[BLYP] rhombohedral Hf5Sc3N8 in #166: calculated band gap = 0.00 eV
[DFT-HSE06] orthorhombic AlCsCl4 in #62, (100) face, slab thickness = 5.8 Å: calculated band gap = 6.86 eV
[DFT-HSE06] Ca8As5S in I-4, neutral Ca vacancy (site 1 of 2), 28-atom cell, from the pure elements (remark: doubtful: it includes the strain energy of another functional's geometry): formation energy = 2.39 eV
[optB86b-vdW] cubic PdPt7 in #225: density of states within about 0.4 eV of the Fermi level = 1.562 states/eV per atom
[DFT-r2SCAN] monoclinic CoZr2Ge in #11, (110) face, slab thickness = 9.0 Å: surface energy = 2.13 J/m2
[DFT-r2SCAN] orthorhombic CuCaO2 in #65, neutral Cu vacancy defect (VCu) (10-fold site), periodic cell with 32 atoms: density of states within about 0.4 eV of the Fermi level = 0.265 states/eV per atom
[DFT-HSE06] orthorhombic LaSr4Ba in #38: density of states within about 0.4 eV of the Fermi level = 1.394 states/eV per atom
[DFT-HSE06] tetragonal CaSi3 in #139, Al at the Si position (AlSi) (site 2 of 2), substitution level 1/48: substitution energy = -0.10 eV
[DFT-r2SCAN] tetragonal Ir8W in #139, Cu at the Ir position (CuIr) (next to 11 Ir and 1 W), substitution level 1/24: lattice constant a = 8.177 Å, lattice constant c = 3.848 Å, mean distance from the doped site to its 12 nearest neighbours = 2.746 Å, change in volume per atom = -0.378 %
[r2SCAN+SOC] tetragonal AlPd3 in #140, (101) face, slab thickness = 8.9 Å (remark: doubtful: it includes the strain energy of another functional's geometry): surface energy = 1.55 J/m2
[DFT (LDA)] rhombohedral Zn3Mg2Se2Te3 in #160, (11-20) face, slab thickness = 6.4 Å: ionization energy = 5.63 eV
[DFT-r2SCAN] MnFe2Si in Fm-3m, Sn substituting for Fe, 1 in 16: density of states within about 0.4 eV of the Fermi level = 0.831 states/eV per atom, spin polarisation near the Fermi level = 2.02 %, net spin moment of the cell = 40.76 μB, largest spin moment on one atom = 2.482 μB
[DFT-r2SCAN] Fe4Ir, (110) film, about 9 Å thick ({310} on the underlying cubic axes): net magnetic moment = 2.56 μB/atom
[DFT-r2SCAN] tetragonal Pd4HfMg3 in #139, neutral C in an interstitial position (C_i), periodic cell with 32 atoms: largest shift of a host atom = 0.330 Å
[DFT-HSE06] rhombohedral K3Cs3Te2SSe3 in #146: mean electron effective mass = 0.41 m_e
[r2SCAN+D3(BJ)] Hf2TiSe4Te2 in C2/m, Sb substituting for Hf, 1 in 6: density of states within about 0.4 eV of the Fermi level = 0.251 states/eV per atom
[PBEsol+DMFT] tetragonal FeMnCaGe2 in #119, (100) face, slab thickness = 7.7 Å: largest lasting moment of a d shell in the paramagnet = 3.227 μB, largest instantaneous moment of a d shell = 3.421 μB
[DFT-PBEsol] mu-phase Ni6Ta7: lowest optical phonon at the zone centre (negative if imaginary) = 71.99 cm⁻¹
[DFT-HSE06] monoclinic Zn2SrK2S4 in #12, neutral K vacancy defect (VK), periodic cell with 27 atoms (remark: doubtful: the run may have ended in a false, metastable or unconverged electronic or spin state): calculated widest gap near the Fermi level = 3.326 eV, net spin moment of the cell = 0.000 μB, largest spin moment on one atom = 0.053 μB
[RS-DDH] orthorhombic AlIn4P2As3 in #44: calculated widest gap near the Fermi level = 0.908 eV, calculated gap between filled and empty levels = 0.908 eV
[MGGAC] hexagonal Al3IrHf3Si2 in #189, (10-10) face, slab thickness = 5.7 Å: calculated band gap = 0.00 eV
[DFT-HSE06] monoclinic Ge3Se4 in #12, (010) face, slab thickness = 7.4 Å: calculated smallest direct gap = 0.922 eV
[r2SCAN+D3(BJ)] orthorhombic Mo2WTaSe8 in #44, Ga at the Mo position (GaMo), substitution level 1/4 (remark: doubtful: the cells may differ in a second way, such as a distortion that only some of them made, so their differences needn't come from the stated change): mean distance from the doped site to its 6 nearest neighbours = 2.599 Å
[DD-PBE0] monoclinic LiCO2 in #14, neutral O vacancy defect (VO) (site 1 of 2), periodic cell with 32 atoms: calculated gap between filled and empty levels = 5.494 eV